Calculated properties

[rev-vdW-DF2] WOF2 adsorbed on W(110): shortest bond from adsorbate W to surface W = 2.55 Å, shortest bond from adsorbate F to surface W = 2.10 Å, shortest bond from adsorbate O to surface W = 1.97 Å, longest W-F bond length within the adsorbate = 2.12 Å, W-O bond length within the adsorbate = 1.86 Å